## orthorhombic PbGe2S2Se (space group Cmc21)
r2SCAN results
formation energy per atom: -0.34 eV/atom

## tetragonal CaGeC (space group P4/nmm)
LDA results
formation energy per atom: 0.10 eV/atom

## Mo4Cu3Pt (space group Cmm2), on the lattice of Mo4Ir3Pt
PBEsol results
D(E) averaged from about 0.2 eV below to about 0.2 eV above EF: 0.677 states/eV per atom

## tetragonal InMnP (space group P4/nmm)
r2SCAN+rVV10 results
D(E) averaged from about 0.2 eV below to about 0.2 eV above EF: 0.888 states/eV per atom